DFT results

formula; space group; method; Drude plasma energy ħΩ_p [eV]; vF,rms [×10⁵ m/s]; resistivity–mean free path product (ρλ) [×10⁻¹⁶ Ω m²]; smallest intraband plasma frequency [eV]; ħω_p (max) [eV]; ρλ along the most favorable axis [×10⁻¹⁶ Ω m²]
Ru6SiP3; #11; DFT (r2SCAN); 2.56; 2.35; 18.8; 2.22; 2.89; 15.2
HfPd7Ga2; #139; DFT (r2SCAN); 3.28; 4.18; 24.3; 2.34; 3.66; 19.7